ordered Si2.5Ge0.5C2 in Imm2, (001) in-plane biaxial strain of -0.75% | r2SCAN | average DOS within approximately ±0.2 eV of the Fermi level: 0.078 states/eV per atom | strain energy: 1.575 meV/atom | average in-plane stress (σ_xx + σ_yy)/2 (tensile > 0): -2.661 GPa
Cu2GeTe3 in Imm2 | PBE | average DOS within approximately ±0.2 eV of the Fermi level: 0.177 states/eV per atom
Si7C in P-43m, +3% uniaxial strain along [001], other dimensions held | GFN1-xTB (tight binding) | average DOS within approximately ±0.2 eV of the Fermi level: 0.142 states/eV per atom | strain energy: 8.034 meV/atom | uniaxial stress (tension positive): 4.441 GPa
W4MoCAs4 in P3m1 | PBEsol | average DOS within approximately ±0.2 eV of the Fermi level: 0.482 states/eV per atom
CsCl-type CoAl, at 3 gigapascals | LDA | average DOS within approximately ±0.2 eV of the Fermi level: 0.400 states/eV per atom | ⟨v_F⟩: 3.024 10⁵ m/s
Cd3Y2Al3 in P-6m2, lattice parameters set to Cd3Y2In3 values | PBEsol | average DOS within approximately ±0.2 eV of the Fermi level: 0.595 states/eV per atom
Hf3TiCN3 in P4mm | LDA | average DOS within approximately ±0.2 eV of the Fermi level: 0.319 states/eV per atom
LiC in Fm-3m | PBE | average DOS within approximately ±0.2 eV of the Fermi level: 0.565 states/eV per atom | ⟨v_F⟩: 5.459 10⁵ m/s